Within r²SCAN, orthorhombic La2 Np1 O6 (space group Fddd, No. 70) is found to have a density of 7.82 g cm⁻³, a decomposition energy ΔE_d (compound minus competing phases) of 44 meV/atom and an atomization energy per atom of 6.74 eV per atom.
hexagonal Ge1 Ti2 (space group P63/mmc, No. 194) was studied in r²SCAN, where its formation energy per atom equals -0.6 eV per atom.
tetragonal Mn1 O6 Sr2 Ti1 (space group P4/mmm, No. 123) was studied in GGA-PBEsol, where its formation energy per atom equals -2.8 eV per atom.
Within the study of a defect (r2SCAN+rVV10, against HSE06's band edges, with one trapped carrier's self-interaction removed), a Sn atom occupying a Sb lattice site (Sn_Sb) in triclinic ordered CsSbTe0.5S1.5 (space group P-1, No. 2) is found to have a dopant defect formation energy with E_F at the centre of the gap of 0.60 eV.